First-principles data

[ScBr(H₂O)₅]2+ cation in aqueous media, octahedral, S = 0; ωB97M-V/SMD//B3LYP-D4 with no outer waters; Sc-Br bond order (Wiberg): 0.86; lowest Sc–O(H2O) WBI: 0.35; largest Sc–water Wiberg bond order: 0.40